Computed values

crystal & space group & system & method & remark & result \\
\hline
Sc3SnN2 & P63/mmc, no. 194 & neutral Sn self-interstitial (Sn(i)), supercell of 36 atoms & LDA & - & average DOS within approximately ±0.4 eV of the Fermi level 0.283 states/eV per atom \\
Mg14InBi & P4/mmm, no. 123 & - & HSEsol & - & average DOS within approximately ±0.4 eV of the Fermi level 0.364 states/eV per atom \\
L10 TaIr & - & Ta-site Nb (NbTa), 12.5% Nb doping & LDA & - & average DOS within approximately ±0.4 eV of the Fermi level 0.661 states/eV per atom \\
ordered TaAs0.4P0.6 & P-6m2, no. 187 & - & r2SCAN & - & average DOS within approximately ±0.4 eV of the Fermi level 0.159 states/eV per atom \\
CuAlGe & F-43m & neutral Cu-on-Al antisite, 24-atom cell & r2SCAN & - & average DOS within approximately ±0.4 eV of the Fermi level 0.267 states/eV per atom \\
Ba4AgZn & P4/mmm, no. 123 & Zn-site Al (AlZn), 1 in every 4 substituted & r2SCAN & doubtful: the average over energy may be far from the value at the Fermi level itself, and can even change the other way & average DOS within approximately ±0.4 eV of the Fermi level 0.980 states/eV per atom \\
Fe3Co5 & I4/mmm, no. 139 & - & AM05 & - & average DOS within approximately ±0.4 eV of the Fermi level 1.296 states/eV per atom; near-EF spin polarization -31.74 %; maximum site-projected spin moment 2.499 Bohr magnetons \\
ε-Fe5Al8 & - & - & OFR2 & - & average DOS within approximately ±0.4 eV of the Fermi level 0.441 states/eV per atom; near-EF spin polarization -45.74 %; maximum site-projected spin moment 1.943 Bohr magnetons \\